Computed values

triclinic Au1 In16 Nb15 O48 in P1, no. 1 / r2SCAN+rVV10 / cell volume per atom: 16.1 Å3/atom
LiCu3TiTe4 in P-43m / r²SCAN / mass density: 5.56 g/cm3 / E_compound − E_competing phases: -4 meV atom⁻¹ / E_coh: 3.55 eV per atom
rhombohedral Be1 S2 Zn1 in R3m, no. 160, Li_Be center / derived from HSE06 and from a hydrogen-like model (on r2SCAN's band mass) / energy separation between the dopant's acceptor level and the closer band edge: 0.16 eV
rhombohedral Ba1 Nb2 O11 P2 in R3̄m, no. 166 / r²SCAN / magnetic moment: 0.00 μB per atom
tetragonal Al1 N2 Ti1 in P4/mmm, no. 123 / r²SCAN / mass density: 4.74 g/cm3 / E_compound − E_competing phases: 267 meV atom⁻¹ / E_coh: 5.98 eV per atom / D(E_F): 0.25 per eV per atom
TiTaTc2 in Fm-3m, (111) surface / r²SCAN / E_surf: 3.25 J m⁻²
Ba3Sb2O in Pbam / r2SCAN+rVV10 / magnetic moment: 0.00 μB per atom
cubic perovskite ScRh₃B(111) slab / r2SCAN+rVV10 / electron work function: 4.90 eV
hexagonal B1 Gd1 Ni3 Zn1 in P6/mmm, no. 191 / r²SCAN / maximum local moment m_max: 7.10 μB / magnetisation μ_0M: 1.09 T / modulus of the electron spin polarization P(E_F): 16 % / min(E_non-FM) − E_FM: 14 meV per magnetic atom
Hf2Ga in I4/mcm, (332) surface / r²SCAN / electron work function: 4.20 eV
PbHf24Si7O64 in P-42m / r²SCAN / E_f: -3.52 eV per atom
orthorhombic S2 Sc2 Se1 in Immm, no. 71 / HSE / calculated band-gap energy: 2.13 eV
rhombohedral Ac2 Ga2 Te1 in R3̄m, no. 166 / r2SCAN+rVV10 / E_f: -1.22 eV per atom
MoCoB in Pnma, (102) surface, no spin / r²SCAN / electron work function: 4.35 eV
triclinic Ag2 Ge1 Hg1 S1 Te3 in P1, no. 1 / HSE06 with spin-orbit coupling / calculated band-gap energy: 0.92 eV
monoclinic Cl48 Cu1 K7 Rb16 Rh8 in Cm, no. 8 / HSEsol / calculated band-gap energy: 2.92 eV